compound & case & method & result \\
\hline
single Sc-for-Ni substitution 0.2 Å under the mixed Al–Ni termination of NiAl(110) & structural relaxation displaces scandium from the site & rev-vdW-DF2 & Sc height above the topmost atoms of the clean surface 0.70 Å; Sc off-centering distance 0.90 Å; Sc–Al NN distance 2.74 Å; Sc–Ni NN distance 2.93 Å; Sc Bader charge 1.17 e; maximum displacement of the host atoms 0.20 Å \\
Sc in place of one Mo atom 4.4 Å below the Mo(110) surface & - & rev-vdW-DF2 & Sc height above the topmost atoms of the clean surface -4.36 Å; Sc off-centering distance 0.01 Å; Sc–Mo NN distance 2.77 Å; Sc Bader charge 1.20 e; maximum displacement of the host atoms 0.05 Å \\
Sc-doped Ir(111) (one substitutional dopant, site 4.4 Å below the surface) & - & rev-vdW-DF2 & Sc height above the topmost atoms of the clean surface -4.38 Å; Sc off-centering distance 0.02 Å; Sc–Ir NN distance 2.72 Å; Sc Bader charge 1.46 e; maximum displacement of the host atoms 0.07 Å \\